Simulation summary

defect chalcopyrite Ga2HgS4 | DFT-r2SCAN | energy separation ΔE to the next valence band: 0.00 eV